RuTi3 [Immm, No. 71] (lattice parameters set to Zr3Ru values) was studied in HSE06, where its lowest q = 0 optical phonon frequency ν_opt (minus sign if imaginary) equals 14.30 1/cm. Zn4Cu2Cd [I4/mmm, No. 139] was studied in PBEsol, where its lowest q = 0 optical phonon frequency ν_opt (minus sign if imaginary) equals 65.73 1/cm.